{"formula": "(10-10)-oriented Ca3CuIn3Si2 surface", "sg": "P-62m", "case": "film 12.5 angstroms in thickness", "xc": "PBEsol", "work function [eV]": 3.1}
{"formula": "Ag4Tl4S6TeSe", "sg": "P1", "xc": "r2SCAN", "formation enthalpy [eV per atom]": -0.2}
{"formula": "Pd6Au5Zn", "sg": "Immm", "xc": "PBEsol", "formation enthalpy [eV per atom]": -0.2}
{"formula": "RuCu2O5", "sg": "C2/m", "case": "neutral vacancy on the Cu sublattice (5-fold site), 32-atom supercell, elemental reference states", "xc": "r2SCAN", "energy of formation [eV]": 1.6}